When lithium bicarbonate [P-1] is calculated with the RPA on parting layers (on PBEsol's orbitals, with r2SCAN+rVV10's spacing and relaxation), the exfoliation energy by the RPA is 46.7 meV/Å².
When PbVO4H [Pc] is calculated with the RPA on parting layers (on PBEsol's orbitals, with r2SCAN+rVV10's spacing and relaxation), the exfoliation energy by the RPA is 25.1 meV/Å².
We ran the RPA on parting layers (on PBEsol's orbitals, with r2SCAN+D4's spacing and relaxation) on AlCuP2Se6 [R3] and found that its exfoliation energy by the RPA is 15.8 meV/Å².
When silver trifluoromethanesulfonate [R-3] is calculated with the RPA on parting layers (on PBEsol's orbitals, with r2SCAN+rVV10's spacing and relaxation), the exfoliation energy by the RPA is 4.3 meV/Å².
We ran the RPA on parting layers (on PBEsol's orbitals, with r2SCAN+D4's spacing and relaxation) on lithium dihydrogen phosphate [C2] and found that its exfoliation energy by the RPA is 31.9 meV/Å².
We ran the RPA on parting layers (on PBEsol's orbitals, with r2SCAN+rVV10's spacing and relaxation) on MoONH [P3m1] and found that its exfoliation energy by the RPA is 69.8 meV/Å².
When LiBiO4H2 [C2/m] is calculated with the RPA on parting layers (on PBEsol's orbitals, with r2SCAN+D4's spacing and relaxation), the exfoliation energy by the RPA is 37.7 meV/Å².
We ran the RPA on parting layers (on PBEsol's orbitals, with r2SCAN+D4's spacing and relaxation) on claudetite (arsenic(III) oxide) [P2_1/c] and found that its exfoliation energy by the RPA is 12.5 meV/Å².